Calculated properties

compound, case, functional, result
gaseous YH(OEt)2⁺, "doublet, cation of: diethoxohydridoyttrium", ωB97X-D3(BJ), r(Y-H) (center to ligand) 2.911 Å; r(Y-O) (center to ligand) 1.946 Å; smallest angle between Y–H and Y–O bonds at the same Y atom 121 degrees; maximum H–Y–O valence angle 122 degrees; ∠O–Y–O 117 degrees
gaseous YHEt2, name: diethylhydridoyttrium, ωB97X-D3(BJ), r(Y-H) (center to ligand) 2.024 Å; r(Y-C) (center to ligand) 2.316 Å; ∠C–Y–C 117 degrees; bond angle ∠(C–Y–H) 119 degrees